DFT results

When ST12 germanium is calculated with GFN1-xTB (tight binding), the G_Hill is 37.80 GPa, the Hill Young's modulus EH is 93.33 GPa, the total energy with respect to the diamond structure is 157.0 meV per atom, the Poisson's ratio (Hill) is 0.234 and the Vickers hardness (empirical model) is 5.708 GPa. Measurements on Ge (Fd-3m) find a Young's modulus of 141 GPa (orientation average), a Poisson's ratio of 0.28 and a microindentation hardness of 800 kgf/mm² (single crystal). Measurements on Ge (cubic, Fd-3m) find a shear modulus of 53.82 GPa (298 K).